Simulation summary

MgF2(110) [P4_2/mnm]/AgInSe2(101) [I-42d] / r2SCAN+rVV10 / ideal work of separation (W_sep): 0.571 J/m² / minimum distance across the interface d_min: 2.30 Å / interfacial dipole shift: -0.281 eV